Simulation summary

grain-boundary diffusion of Ti along the (10-13)[1-210] symmetric tilt boundary of hcp Ru by r2SCAN meta-GGA (remark: this method missed its lab check) → energy barrier for migration along [1-210] of the pair formed by Ti on a Ru site and a Ru vacancy 1.32 eV, energy barrier for migration along [30-3-2] of the pair formed by Ti on a Ru site and a Ru vacancy 2.91 eV
Ti diffusion along the coincidence interface of Ru(0001) with two sheets of graphene, matched at 13:16 surface cells, rotated by 13.9°, graphene strained by -1% and -1% by r2SCAN+rVV10 (remark: the same calculation in r2SCAN missed its lab check; an idealized interface) → energy barrier for migration along [2-1-10] of the pair formed by Ti on a Ru site and a Ru vacancy 2.15 eV, energy barrier for migration along [01-10] of the pair formed by Ti on a Ru site and a Ru vacancy 2.15 eV
Ti diffusion along the coincidence interface of Ru(0001) with Al-terminated α-Al2O3(0001), periodic interface cell with 3:1 surface cells, 30° between the lattices, Al2O3 strain -1.6% × -1.6% by RPBE (remark: the same calculation in r2SCAN missed its lab check; an idealized interface; the cell's two interfaces act on each other across the thin layer) → energy barrier for migration along [2-1-10] of the pair formed by Ti on a Ru site and a Ru vacancy 1.95 eV, energy barrier for migration along [01-10] of the pair formed by Ti on a Ru site and a Ru vacancy 1.95 eV, Ti interstitial(cy) migration barrier along [2-1-10] 1.33 eV, Ti interstitial(cy) migration barrier along [01-10] 1.33 eV